Computed values

| formula | symmetry | system | functional | remark | result |
|---|---|---|---|---|---|
| Cl/Ge(100)-(2×1) with Cl-Ge-Ge-Cl dimers | - | etch step (*Ge)2(*GeCl)GeCl + H2O(g) → (*Ge)2(*GeCl)Ge(OH) + HCl(g) (H2O replacing Cl), simulation box with 1.28 nm² in-plane area | HSE06-D3(BJ)//r2SCAN+rVV10 | r2SCAN+rVV10 missed its lab check on barriers | forward barrier from the adsorbed state 0.89 eV; transition-state energy minus the sum of the isolated reactant energies 0.39 eV; reverse barrier from the adsorbed products 0.02 eV; maximum energy increase from any state to any later state along the reaction path, counting desorption 1.15 eV |
| the reaction CH3NH* → CH3N* + H* on Co(0001) | - | - | r2SCAN+rVV10//rev-vdW-DF2 | the same calculation in rev-vdW-DF2 missed its lab check | transition-state energy relative to the adsorbed reactant 0.62 eV |
| bare Ru(0001) | - | reaction Ru(EtCp)2 → C14H17Ru* + H* (by C-H scission; Ru(EtCp)2 = bis(ethylcyclopentadienyl)ruthenium) at a full inhibitor layer of aniline (bound by aniline → C6H6N* + ½ H2; 1.9 per nm²), less one molecule per cell,, 1.57 nm² cell | r2SCAN+rVV10 | not checked against measurements | transition-state level, with the zero of energy at the separated reactants -1.63 eV; activation energy Ea referenced to the adsorbed state 0.37 eV; change in transition-state energy on inhibition, inhibited minus uninhibited, most favourable site on each surface 0.67 eV; reaction energy with the products still adsorbed, referenced to the separated reactants -2.40 eV |
| amorphous In-Ga-Zn oxide (In:Ga:Zn = 1:3:2) | - | O atom (neighbours Ga at 1.83 Å (which has 4 O), Ga at 1.87 Å (5 O), Ga at 1.96 Å (5 O)), defect-free, quenched sample 1, 1 eV broadening, energy scale calibrated to ZnO's measured peak | LAK with a full core hole on r2SCAN geometries | such values missed their lab check; a learned potential made the glass | O K-edge onset energy (σ = 0.25 Mb) 532.75 eV; centre of gravity of the oxygen K-edge X-ray absorption spectrum over 528–548 eV 539.20 eV; O K-edge NEXAFS peak position (1st of 2) 534.8 eV; hν at the 2nd of 2 O K-edge absorption maxima 539.7 eV |
| H/Si(100)-(2×1) at 1 ML coverage (one H on each dimerized Si) | - | band of the Si-H stretch of SiH bonded to three Si (3 modes per cell) at the reacting site after the step Si-H* + SiCl4 → Si-SiCl3* + HCl, computational cell 1.2 nm² in area | PBEsol | not checked against measurements; the product may have lower forms; rough, from few k-points | in-plane IR intensity per cell (x + y) 42 km/mol |
| amorphous SiO2 with 4.1×10¹⁴ OH/cm² | - | reaction [C2H2N3]* + Hf(NMe2)4 → NMe2* + [C2H2N3]Hf(NMe2)3 (Hf(NMe2)4 = tetrakis(dimethylamido)hafnium) at a full inhibitor layer of 1,2,4-triazole (bound by triazole + OH* → C2H2N3* + H2O; 3.4 per nm²), 1.45 nm² of surface per supercell | HSE06-D3(BJ)//r2SCAN+rVV10 | not checked against measurements; one patch of a glass that a learned potential made; the slab has a lower form | reaction energy with the products still adsorbed, referenced to the separated reactants -1.78 eV; ΔE, separated reactants → separated products -0.76 eV |
| β-Si3N4(0001) surface terminated with 6.0 OH nm⁻² and 6.0 NH nm⁻² | - | reaction O-H* + MoCp2H2 → O-MoH2(C5H5)* + CpH (MoCp2H2 = bis(cyclopentadienyl)dihydridomolybdenum), 1.50 nm² of surface per supercell | r2SCAN+rVV10 | the slab has a lower form | H–C separation at the saddle point for the bond that forms 1.13 Å; Mo–O separation at the saddle point for the bond that forms 2.97 Å; dTS(O–H) of the bond cleaved in the reaction 1.93 Å; lower bound on the imaginary frequency of the transition state 172 cm-1 |
| cation-codoped polar orthorhombic Hf0.5Zr0.5O2 containing In (3.12% of cation sites) and Ta (3.12% of cation sites) | - | fully relaxed, single Hf15Zr15InTaO64 SQS | PBEsol | not checked against measurements | Hill-averaged bulk modulus 210 GPa; Hill average of the shear modulus, μH 107 GPa |
| zincblende AlAs | F-43m | Ge substituting for As (Ge_As), dopant-favourable growth limit, (Δμ_Ge, Δμ_As) = (0, -1.25) eV with respect to the elements | r2SCAN with HSE06 band edges + a polaron self-interaction correction | not checked against measurements | defect formation energy ΔHD,q (q = 0, EF = EV) 0.99 eV |
| TiN (100), bare | - | reaction [C2H3O2]* + MoOF4 → F* + [C2H3O2]MoOF3* at a full inhibitor layer of acetic acid (bound by AcOH → C2H3O2* + ½ H2; 5.6 per nm²), 1.78 nm² of surface per supercell | r2SCAN+rVV10 | - | dTS(Mo–O), reacting atoms 2.86 Å; dTS(F–Ti), reacting atoms 4.12 Å; dTS(Mo–F), reacting atoms 1.89 Å; dTS(O–Ti), reacting atoms 2.72 Å |
| zincblende GeSi | - | vanadium substituting for Si, modeled as ordered, net defect charge -1 e, N↑ − N↓ = 2 | HSE06 | from a small supercell, whose images affect the defect strongly | V self-force constant (same in all directions) 12.2 eV/Å² |
| Si(nPr)Cl3 adsorbed on hydroxylated monoclinic ZrO2(-111), with 4.5 bridging OH per nm² | - | coverage 0.75 per nm², intact | r2SCAN+rVV10 | not checked against measurements; partly dissociated, with a bond stretched by over 18%; at best metastable, as a reacted form is lower in r2SCAN+rVV10; a bond of the surface opens | energy of adsorption, negative when adsorption is favorable -2.04 eV |
| Mo(cyclo[C(CHCH3)CHCHCHCHCH]) adsorbed on Mo(111) | - | - | RPBE//rev-vdW-DF2 | the same calculation in rev-vdW-DF2 missed its lab check | E_form (ref. Mo(s), CH4(g), H2(g)) 7.90 eV |
| Al(Me-amd)(C2H5)2 adsorbed on Al-terminated θ-CuAl2(001) | - | Me-amd: N,N'-dimethylacetamidinate | optB88-vdW//rev-vdW-DF2 | the same calculation in rev-vdW-DF2 missed its lab check on binding energies | Gibbs adsorption energy within the harmonic approximation at 200 °C and 10 Pa -0.20 eV; Gibbs adsorption energy within the harmonic approximation at 300 °C and 10 Pa 0.17 eV; Gibbs adsorption energy within the harmonic approximation at 400 °C and 10 Pa 0.53 eV |
| gas-phase reaction BHI2 → BI2 + H | - | - | a collision-limit estimate on CCSD(T)//PBE0-D3(BJ) | not checked against measurements | log10 k∞ (s⁻¹), upper bound, 200 °C -29.8; log10 k∞ (s⁻¹), upper bound, 300 °C -21.7; log10 k∞ (s⁻¹), upper bound, 400 °C -15.9 |
| amorphous phase of In-Ga-Zn-O with 2:3:1 cation stoichiometry | - | O atom (bonded to 1 In and 2 Ga; 2.64 Å from the defect) at interstitial H (charge -1; as a hydroxyl; nearest metals Zn at 2.5 Å, Ga at 2.5 Å, Ga at 2.6 Å, Ga at 2.8 Å and Ga at 3.2 Å) | HSE06 on r2SCAN geometries | such values missed their lab check; a learned potential made the glass; metals trap two of the electrons, and in HSE06 such forms are almost never as stable as charge +1 | nuclear quadrupole coupling constant C_Q of ¹⁷O 6.21 MHz |
| aqueous cleavage of the Si-O bond of Si(OH)2-O in the ring Si(OH)2O(SiH2O)4 (a cluster model of SiO2) by H3PO4 | - | 3 added explicit waters, c(etchant) = 1 mol/L, along the associative path | r2SCAN-D4/SMD//B3LYP-D4 | this method missed its lab check | G(reactant complex) − G(separated reactants) at 25 °C 0.9 kJ mol⁻¹; Gibbs energy change from the separated reactants to the first intermediate (adduct) at 25 °C 44.3 kJ mol⁻¹; ΔG of TS2 vs. separated reactants (H transfer, 25 °C) 58.0 kJ mol⁻¹; relative free energy at 25 °C of the adduct formed as the second intermediate, with the sum of the isolated reactants set to zero 57.5 kJ mol⁻¹; G(TS3, Si-O breaking) − ΣG(isolated reactants) at 25 °C 61.3 kJ mol⁻¹; Gibbs free energy change from the separated reactants to the product complex at 25 °C 13.1 kJ mol⁻¹ |
| CCH2CH2CH(O)CHC* + O* -> CCHCH2CH(O)CHC* + OH* on W (110) | - | - | r2SCAN+rVV10//rev-vdW-DF2 | the same calculation in rev-vdW-DF2 missed its lab check | reaction barrier referenced to the separately adsorbed reactants 1.60 eV |
| gas-phase dissociative electron attachment e⁻ + CMe4 → CH2tBu + H⁻ | - | parent molecule: neopentane | ωB97M-V//ωB97X-D3(BJ) | not checked against measurements | thermochemical reaction threshold ΔE(0 K) 3.59 eV |
| gaseous TaBr4 | - | - | ωB97X-D3(BJ) | - | dipole moment 0.01 D |
| bare Al0.25Ga0.75N(10-10) surface | - | reaction NH3(g) → NH2* + H* (dissociative adsorption; NH2 goes to the Ga atom and H to the N atom) at two bonded surface atoms (bare Ga and bare N), slab model with a 1.29 nm² lateral cell | rev-vdW-DF2//r2SCAN+rVV10 | r2SCAN+rVV10 missed its lab check on barriers; one random arrangement of the alloy; the adsorbed state is at another site | Ea (relative to the adsorbed state) 1.17 eV |
| sp²-bonded amorphous BN | - | one Kr atom, TS for passage through one cell's bottleneck, a ring of 6 B and 6 N, centre 1.77 Å from the closest atom of the undisturbed matrix, closest approach of Kr to B 2.45 Å | r2SCAN+rVV10 | the glass is a bond-switching model | highest harmonic normal-mode frequency of the gas species with the glass network fixed 280 cm-1; ω_harm of the guest (2nd highest mode, fixed host) 230 cm-1 |
| pseudomorphic Al/TiC(100) with a clean substrate surface | - | - | RPBE | the same calculation in r2SCAN+rVV10 missed its lab check on wetting | energy per atom to add ML 1, referenced to strain-free bulk metal (negative if wetting) -0.18 eV; ΔEf (ML 2) per atom vs. unstrained bulk metal -0.10 eV; ΔEf (ML 3) per atom vs. unstrained bulk metal 0.27 eV; change in surface free energy from the first ML at 0 K, with the metal chemical potential set to the bulk metal -0.32 J m-2; Eb per atom at 1 ML vs. free atoms (positive = bound) 3.34 eV |
| clean RuAl(110) slab | - | O atom (in C5MoO5; bonded to C and Mo) of reacted Mo(CO)6 (split into C5MoO5 (on Al and Ru) and CO (on Al and Ru)), coverage = 1.00/nm2 | r2SCAN ΔSCF on r2SCAN+rVV10 geometries | its lab check passed, but had no case like this; other products may be lower | oxygen 1s electron binding energy below the Fermi level after calibration against a single experimental peak 530.98 eV |